With r²SCAN ΔSCF, we obtain for an O atom (neighbours Ga at 1.83 Å (which has 4 O), Zn at 1.97 Å (4 O), Zn at 2.04 Å (4 O), In at 2.41 Å (5 O); 2.52 Å from the defect) at interstitial H (charge -1; as H on metal; nearest metals In at 1.9 Å, Zn at 2.1 Å, Ga at 2.1 Å, Zn at 2.3 Å and In at 3.1 Å) in InGaZnO₄ in the amorphous state (remark: not checked against measurements; a learned potential made the glass; usually not the lowest form at this charge; without the cell's charged background, about 0.2 eV higher per unit of positive charge) a ΔBE(O 1s) relative to the O mean in the defect-free film of 0.14 eV.

With r²SCAN+rVV10, we obtain for the band of the N-C stretch of CH2 bonded to C and N (mixed with the N-C stretch of CH3 bonded to N; skeletal bend at Hf bonded to two N and two O; 2 modes per cell) at the reacting site after the step O-H* + O-Hf(NEtMe)3* → (O)2Hf(NEtMe)2* + HNEtMe (earlier: Hf(NEtMe)4 binds at O-H and loses NEtMe as HNEtMe) on SiO₂ (amorphous, surface OH: 4.1 nm⁻²) (in-plane cell area of 1.5 nm²) (remark: such values missed their lab check in r2SCAN+rVV10; one small patch, and a learned potential made the glass; the product may have lower forms) a harmonic vibrational frequency (intensity-weighted average) of 1170 1/cm.